Computed values

When a neutral tungsten self-interstitial (Wᵢ) in trigonal ordered WSe₀.₅Te₁.₅ (P3m1, no. 156) (24-atom supercell) is calculated with rev-vdW-DF2, the largest shift of a host atom is 1.360 Å.
We ran PBE+D3(BJ) on a neutral interstitial carbon atom (Cᵢ) in tsumoite (BiTe) (36-atom supercell) and found that its largest shift of a host atom is 0.677 Å.
We ran PBE+D3(BJ) on a neutral Te interstitial in Mo2Se3Te (P3m1) (24-atom cell) (remark: doubtful: the cells may differ in a second way, such as a distortion that only some of them made, so their differences needn't come from the stated change) and found that its largest shift of a host atom is 2.825 Å.
We ran rev-vdW-DF2 on a neutral tungsten self-interstitial (Wᵢ) in hexagonal WSeTe (P6̄m2, no. 187) (24-atom supercell) and found that its largest shift of a host atom is 1.277 Å.
When a neutral nitrogen self-interstitial (Nᵢ) in delta-MoN (P6₃mc, no. 186) (32-atom supercell) is calculated with PBE, the largest shift of a host atom is 0.356 Å.
We ran r²SCAN on a neutral nitrogen self-interstitial (Nᵢ) in tetragonal ordered Hf₀.₅Ti₀.₅N (P4/mmm, no. 123) (32-atom supercell) and found that its largest shift of a host atom is 0.676 Å.
We ran PBEsol on a neutral Zr vacancy in Zr3Fe4Sb2 (P31m) (27-atom cell) (remark: doubtful) and found that its largest shift of a host atom is 0.746 Å.
We ran r²SCAN on a neutral interstitial oxygen atom (Oᵢ) in rhombohedral MgCN₂ (R3̄m, no. 166) (32-atom supercell) and found that its largest shift of a host atom is 1.121 Å.
When a neutral interstitial oxygen atom (Oᵢ) in rhombohedral ordered In₀.₅Al₀.₅P₀.₂₅As₀.₇₅ (R3m, no. 160) (32-atom supercell) is calculated with LDA, the largest shift of a host atom is 0.431 Å.
We ran PBE on a neutral interstitial copper atom (Cuᵢ) in tetragonal ordered Ge₂.₅Si₀.₅N₄ (I4̄, no. 82) (28-atom supercell) and found that its largest shift of a host atom is 0.511 Å.
We ran PBEsol on a neutral germanium self-interstitial (Geᵢ) in orthorhombic ordered Ge₀.₂₅Si₀.₇₅ (Amm2, no. 38) (32-atom supercell at +0.75% (112̄0) epitaxial strain) and found that its largest shift of a host atom is 0.173 Å.
When a neutral aluminum self-interstitial (Alᵢ) in triclinic ordered AlP₀.₅As₀.₂₅Sb₀.₂₅ (P1, no. 1) (32-atom supercell) is calculated with PBE, the largest shift of a host atom is 0.197 Å.
When a neutral interstitial hydrogen atom (Hᵢ) in orthorhombic ordered Sn₀.₇₅Si₀.₂₅O₂ (Cmmm, no. 65) (24-atom supercell) is calculated with PBEsol, the largest shift of a host atom is 0.283 Å.
When a neutral carbon self-interstitial (Cᵢ) in trigonal WMoCSi (P3m1, no. 156) (36-atom supercell) is calculated with PBEsol, the largest shift of a host atom is 0.142 Å.
We ran PBEsol on a neutral interstitial hydrogen atom (Hᵢ) in monoclinic ordered Ge₀.₁₂₅Si₀.₈₇₅ (Pm, no. 6) (32-atom supercell) and found that its largest shift of a host atom is 0.486 Å.
We ran r²SCAN on a neutral interstitial lithium atom (Liᵢ) in cubic antiperovskite Na₃OCl (40-atom supercell) and found that its largest shift of a host atom is 0.484 Å.
We ran PBEsol on a neutral interstitial lithium atom (Liᵢ) in monoclinic Ga₂AlInAs₂BiSb (Pm, no. 6) (32-atom supercell) and found that its largest shift of a host atom is 0.203 Å.
When a neutral interstitial copper atom (Cuᵢ) in monoclinic ordered Sn₀.₂₅Si₀.₇₅O₂ (C2, no. 5) (24-atom supercell) is calculated with PBE, the largest shift of a host atom is 0.834 Å.
When a neutral O interstitial in diamond cubic Si (Fd-3m) (32-atom cell) is calculated with PBEsol, the largest shift of a host atom is 0.406 Å.
When a neutral tantalum self-interstitial (Taᵢ) in hexagonal Ta₄ZnSiC₂ (P6̄m2, no. 187) (32-atom supercell) is calculated with PBEsol, the largest shift of a host atom is 1.856 Å.
We ran PBE on a neutral interstitial oxygen atom (Oᵢ) in tetragonal MnS (I4̄m2, no. 119) (32-atom supercell) and found that its largest shift of a host atom is 0.338 Å.
When a neutral selenium self-interstitial (Seᵢ) in orthorhombic SiSe₂ (36-atom supercell at +1.5% (100) epitaxial strain) is calculated with rev-vdW-DF2, the largest shift of a host atom is 0.906 Å.
We ran r²SCAN on a neutral H interstitial in ZrReSi (P31m) (27-atom cell) and found that its largest shift of a host atom is 0.067 Å.
When a neutral interstitial fluorine atom (Fᵢ) in α-TeO₂ (P4₁2₁2, no. 92) (24-atom supercell) is calculated with r²SCAN, the largest shift of a host atom is 1.065 Å.